Calculated properties

At the r2SCAN+rVV10 level, B2H6 adsorbed on methylated amorphous SiO2 as a model for SiOCH, with 2.8 Si–CH3 nm⁻² and 1.4 OH nm⁻² (1.45 nm² cell) (remark: not checked against measurements; one patch of a glass that a learned potential made; the slab may have a lower form) shows an adsorption energy for molecular (undissociated) adsorption, negative if favorable of -0.39 eV.